| Formula | Symmetry | Case | Theory | Remark | Result | experimental value |
|---|---|---|---|---|---|---|
| trigonal Ti3Nb3Al2C4 | P-3m1, #164 | - | SevenNet-l3i5 (machine-learned potential) | - | bulk modulus K 177 GPa | - |
| 2H-molybdenum disulphide | - | neutral S interstitial (S_i), 24-atom cell | PBE+D3(BJ) | - | largest atomic shift in the host crystal 0.961 Å | - |
| HfO2 | Pca21 | (100) surface, 7.8 Å film | SevenNet-0 (machine-learned potential) | - | surface energy per unit area 1.1 J/m^2 | - |
| BiSbSeTe2 | R3m | - | SCAN | doubtful: it includes the strain energy of another functional's geometry | ΔEf -0.2 eV/atom | - |
| tetragonal Sr2TiRuO6 | P4/mmm, #123 | - | PBE | - | ΔEf -2.5 eV/atom | - |
| orthorhombic CoFe (010) surface | Imma, #74 | 7.9 Å film | PBEsol | - | magnetization M 2.2 μ_B/atom | - |
| trigonal Sn8Ge4PbSi3 | P3m1, #156 | - | PET-OMAD-S (machine-learned potential) | - | maximum phonon frequency at Γ (simulation cell) 312.0 1/cm; mixing energy relative to Sn2GeSi and Sn2GePb in the P3m1 structure -2.142 meV per atom | - |
| tetragonal ordered In0.25Ga0.25Al0.5N (100) surface | I-4, #82 | 9.1 Å film | HSEsol | - | computed electronic band gap 1.1 eV | - |
| orthorhombic TiSnS4 (110) surface | Imma, #74 | 10.0 Å film | RPBE | - | VBM depth below vacuum 6.1 eV | - |
| hexagonal La2O3 | P-3m1 | (0001) surface, 6.0 Å film | WC | - | EA 1.3 eV | La2O3 (P-3m1): electron affinity 1.9 eV |
| orthorhombic CoNiSi2 (110) surface | Pmm2, #25 | 6.6 Å film | LDA | doubtful | work function 5.1 eV | - |
| tetragonal MnFeNi2 | P4/mmm, #123 | - | PBE | - | cell length a 2.627 Å; unit-cell edge length c 6.867 Å; calculated density 7.995 g/cm^3; average nearest-neighbor distance 2.519 Å; closest atom–atom distance 2.509 Å | - |
| Ge2CrWTe6 | - | 2D sheet | revPBE | - | DOS within ~0.4 eV of EF 0.337 states/eV per atom; spin polarisation near the Fermi level 33.19 %; maximum spin magnetic moment on a single atom 2.820 Bohr magnetons | - |
| 3C-gallium(III) phosphide (110) surface | - | 3.9 Å film | PET-MAD-S 1.6 (machine-learned potential) | - | surface energy per unit area 0.7 J/m^2 | surface energy 1.9 J/m² (zinc-blende, (110) face) |
| trigonal ordered Sc0.5In0.25Al0.25N (11-20) surface | P3m1, #156 | 3.5 Å film | PBE | - | EA 2.7 eV | - |
| cubic strontium hydride (110) surface | Fm-3m, #225 | 8.3 Å film | r2SCAN | - | surface energy per unit area 0.5 J/m^2 | - |
| tetragonal titanium orthosilicate | I41md, #109 | - | PBE | without LO-TO splitting | ω_max(Γ) 849 1/cm | - |
| orthorhombic Ru2Pt (001) surface | Immm, #71 | 12.4 Å film | PBE | - | average nearest-neighbor distance 2.646 Å; geometric slab thickness excluding atomic radii 10.66 Å; closest atom–atom distance 2.621 Å | - |
| MoOS | Cmmm | (100) surface, 13.8 Å film | PBE | - | DOS within ~0.2 eV of EF 0.593 states/eV per atom | - |
| monoclinic Ir4NiPd3Ge3Si5 | Pm, #6 | - | PET-OMat-S (machine-learned potential) | - | cell volume per atom 15 Å³/atom | - |
| monoclinic Au4In4Sn3Sb | Pm, #6 | - | PBEsol | doubtful | mixing energy relative to AuInSn and AuInSb in the Amm2 structure 3.272 meV per atom | - |
| anti-ThCr2Si2-type La2BiO2 | - | neutral vacancy on the Bi sublattice (VBi), 25-atom cell, from the pure elements | r2SCAN | - | energy of formation 1.3 eV | - |
| monoclinic ordered InSbSe1.5Te1.5 | Cm, #8 | - | PBE+D3(BJ) | - | cell length a 19.00 Å; b-axis lattice constant 4.176 Å; unit-cell edge length c 7.199 Å; calculated density 6.397 g/cm^3; average nearest-neighbor distance 2.829 Å; lattice angle β of the conventional cell 96.69 degrees | - |
| cubic ordered Mg2Sn0.5Si0.5O4 | F-43m, #216 | - | r2SCAN | - | ΔEf -2.7 eV/atom | - |
| CoCu | P-6m2 | (11-20) surface, 3.7 Å film | WC | - | work function 4.4 eV | - |
| tetragonal ordered Ba0.5Sr0.5TiO3 | P4mm, #99 | neutral vacancy on the O sublattice (VO) (site 2 of 4), 30-atom cell | PBE | - | largest atomic shift in the host crystal 0.237 Å | - |
| rhombohedral CaPbTe2 | R-3m, #166 | - | PBEsol | - | ΔEf -1.0 eV/atom | - |
| trigonal PbSi5C6 | P3m1, #156 | - | B3LYP | doubtful: the step to a band edge, which was taken from another method's bands, may not hold here | computed max. energy gap near EF 1.464 eV; computed energy gap between occupied and unoccupied states 1.464 eV | - |
| Y2Te2S | - | neutral vacancy on the Y sublattice (VY) in a sheet, 35-atom cell | PBE | - | thickness d from the bottommost to the topmost atom 6.920 Å; mean radial shift ⟨Δr⟩ of the defect's first neighbours (negative if inward) -0.090 Å; largest atomic shift in the host crystal 1.267 Å | - |
| LiAuS | Fddd | neutral Au vacancy, 24-atom cell, from the pure elements | PBE | - | energy of formation 1.2 eV | - |
| tetragonal Zn2GeS4 (101) surface | I-42m, #121 | 4.7 Å film | PBE | - | surface energy per unit area 0.3 J/m^2 | - |
| layered hexagonal AlN | P63/mmc | In substituting for Al, 1 in 16 | PBEsol | - | computed max. energy gap near EF 2.894 eV; computed energy gap between occupied and unoccupied states 2.894 eV | undoped AlN (wurtzite, P63mc): band gap 6.2 eV (298 K) |